Q: What does PBEsol give for HfCr4Al3 (P4/mmm)?
A: The density of states within about 0.2 eV of the Fermi energy is 0.616 states/eV per atom, the spin polarisation of the electronic states near the Fermi level is -27.00 %, the highest spin moment of any atom is 2.495 μB, the orbital magnetic moment of the most magnetic element is -0.030 μB, the GH is 87.42 GPa and the Young's modulus (Voigt–Reuss–Hill average) is 215.7 GPa.

Task: estimate the HSE12s result for In3Se4 (R-3m) (-3.6% uniaxial strain along [1-100], other dimensions held).
Answer: density of states within about 0.2 eV of the Fermi energy 0.149 states/eV per atom

Q: What does HSE06+D3(BJ) give for CuSnSb (I4mm)?
A: The density of states within about 0.2 eV of the Fermi energy is 0.337 states/eV per atom and the mean magnitude of the group velocity on the Fermi surface is 10.18 10⁵ m/s.

Task: estimate the r2SCAN+rVV10 result for NbSnPtS6 (P3m1).
Answer: density of states within about 0.2 eV of the Fermi energy 0.257 states/eV per atom

Task: estimate the PBEsol result for Y3Tl (Pm-3m) (biaxially strained by +0.75% in the (111) plane).
Answer: density of states within about 0.2 eV of the Fermi energy 1.434 states/eV per atom, mean magnitude of the group velocity on the Fermi surface 2.367 10⁵ m/s, strain energy per atom 1.071 meV/atom and direction-averaged in-plane stress σip (positive for tension) 0.759 GPa

Task: estimate the PBEsol result for Ta2FeIr3 (Cmmm) (with the lattice vectors of V2FeIr3).
Answer: density of states within about 0.2 eV of the Fermi energy 0.434 states/eV per atom, GH 223.5 GPa, Young's modulus (Voigt–Reuss–Hill average) 582.4 GPa, Hill-averaged Poisson ratio 0.303, longitudinal sound speed in the polycrystalline material 6.113 km/s and transverse elastic wave velocity in the polycrystal 3.251 km/s

Q: What does SCAN give for CV2 (P-3m1) (-2% biaxial strain in the (11-20) plane) (remark: doubtful: the average over energy may be far from the value at the Fermi level itself, and can even change the other way)?
A: The density of states within about 0.2 eV of the Fermi energy is 0.410 states/eV per atom.

Q: What does PBEsol give for TaCu2 (Fd-3m)?
A: The density of states within about 0.2 eV of the Fermi energy is 1.726 states/eV per atom, the GH is 58.86 GPa, the Young's modulus (Voigt–Reuss–Hill average) is 160.5 GPa, the elastic modulus C11 is 273.9 GPa, the elastic modulus C12 is 156.8 GPa and the elastic modulus C44 is 59.06 GPa.

Task: estimate the BEEF-vdW result for Au4In3Sn3 (P3m1) (remark: doubtful).
Answer: density of states within about 0.2 eV of the Fermi energy 0.315 states/eV per atom

Task: estimate the HSE06 result for Pb2Se3 (R-3c).
Answer: density of states within about 0.2 eV of the Fermi energy 0.648 states/eV per atom

Task: estimate the LDA result for Ta3Os (Pm-3n) (+0.75% [110] uniaxial strain).
Answer: density of states within about 0.2 eV of the Fermi energy 0.595 states/eV per atom

Q: What does LDA+SOC give for Ta6PtAl2 (P-62m)?
A: The density of states within about 0.2 eV of the Fermi energy is 0.500 states/eV per atom.

Q: What does PBEsol give for Pd3S (Cmcm) (biaxially strained by +1% in the (010) plane)?
A: The density of states within about 0.2 eV of the Fermi energy is 0.400 states/eV per atom, the strain energy per atom is 1.682 meV/atom and the direction-averaged in-plane stress σip (positive for tension) is 1.709 GPa.

Task: estimate the rVV10 result for RuGe (C2/m).
Answer: density of states within about 0.2 eV of the Fermi energy 0.762 states/eV per atom

Q: What does r2SCAN give for α-WB (I4_1/amd) (+3% [100] uniaxial strain)?
A: The density of states within about 0.2 eV of the Fermi energy is 0.286 states/eV per atom, the strain energy per atom is 11.98 meV/atom and the σ (uniaxial, tension positive) is 12.30 GPa.

Task: estimate the LDA result for CoNiGe2 (P21/m).
Answer: density of states within about 0.2 eV of the Fermi energy 0.537 states/eV per atom

Task: estimate the r2SCAN result for SrSc2InGe (I4mm).
Answer: density of states within about 0.2 eV of the Fermi energy 0.992 states/eV per atom

Q: What does PBEsol give for LiYbAg2Sb2 (P-3m1) (biaxially strained by +1.5% in the (0001) plane) (remark: doubtful: the average over energy may be far from the value at the Fermi level itself, and can even change the other way)?
A: The density of states within about 0.2 eV of the Fermi energy is 1.046 states/eV per atom.

Q: What does PBEsol give for MoFe4Au (F-43m) (+1% biaxial strain in the (001) plane) (remark: doubtful)?
A: The density of states within about 0.2 eV of the Fermi energy is 0.834 states/eV per atom, the spin polarisation of the electronic states near the Fermi level is -11.55 %, the highest spin moment of any atom is 1.772 μB, the strain energy per atom is 2.498 meV/atom and the direction-averaged in-plane stress σip (positive for tension) is 3.465 GPa.

Task: estimate the AM05 result for Mo3IrN (Pm-3m) (with the lattice vectors of Cr3IrN).
Answer: density of states within about 0.2 eV of the Fermi energy 0.653 states/eV per atom

Task: estimate the AM05 result for NiAs-type AlAs (P6_3/mmc) (biaxially strained by +2% in the (0001) plane).
Answer: density of states within about 0.2 eV of the Fermi energy 0.177 states/eV per atom, mean magnitude of the group velocity on the Fermi surface 7.372 10⁵ m/s, strain energy per atom 5.807 meV/atom and direction-averaged in-plane stress σip (positive for tension) 2.944 GPa

Task: estimate the LDA (VWN) result for Sc2Ti6N (Fm-3m).
Answer: density of states within about 0.2 eV of the Fermi energy 1.282 states/eV per atom

Q: What does r2SCAN give for FePtNi2Si5 (Imm2)?
A: The density of states within about 0.2 eV of the Fermi energy is 0.385 states/eV per atom and the spin polarisation of the electronic states near the Fermi level is -17.55 %.

Task: estimate the r2SCAN result for LuWO4 (Cmmm) (with the lattice vectors of ScWO4).
Answer: density of states within about 0.2 eV of the Fermi energy 0.231 states/eV per atom

Q: What does HISS give for Hf4Zr2CoBi2 (Amm2)?
A: The density of states within about 0.2 eV of the Fermi energy is 0.436 states/eV per atom.

Task: estimate the SCAN result for Hf2TiW3C2 (P3m1) (biaxially strained by +2.25% in the (0001) plane).
Answer: density of states within about 0.2 eV of the Fermi energy 0.918 states/eV per atom

Task: estimate the TM result for Mg6MnAs2 (P-62m) ([0001] axis strained by +1.5%, remaining dimensions unchanged).
Answer: density of states within about 0.2 eV of the Fermi energy 0.524 states/eV per atom, spin polarisation of the electronic states near the Fermi level -57.26 %, highest spin moment of any atom 3.646 μB, strain energy per atom 1.071 meV/atom and σ (uniaxial, tension positive) 1.095 GPa

Task: estimate the r2SCAN result for HfZrCo4 (F-43m).
Answer: density of states within about 0.2 eV of the Fermi energy 1.261 states/eV per atom

Q: What does PBEsol give for Pt3AgRu4 (P2/m)?
A: The density of states within about 0.2 eV of the Fermi energy is 1.101 states/eV per atom.

Task: estimate the PBEsol result for Mg2ZnSb2 (P3m1).
Answer: density of states within about 0.2 eV of the Fermi energy 0.115 states/eV per atom, GH 19.52 GPa, Young's modulus (Voigt–Reuss–Hill average) 51.66 GPa, elastic modulus C11 80.62 GPa, elastic modulus C12 41.63 GPa and elastic modulus C13 28.44 GPa

Task: estimate the r2SCAN+rVV10 result for gamma-TiAl (P4/mmm).
Answer: density of states within about 0.2 eV of the Fermi energy 0.804 states/eV per atom and mean magnitude of the group velocity on the Fermi surface 4.055 10⁵ m/s

Task: estimate the r2SCAN+rVV10 result for MgPd5Cu2 (I4/mmm).
Answer: density of states within about 0.2 eV of the Fermi energy 0.838 states/eV per atom